Formula & Space group & Case & Theory & Calculated band gap [eV] \\
\hline
tetragonal CaBiO2I & I4mm, #107 & (100) facet, 4.0 Å thin film & HISS+SOC & 3.23 \\
rhombohedral Na3LaCl6 & R-3, #148 & - & HISS & 7.40 \\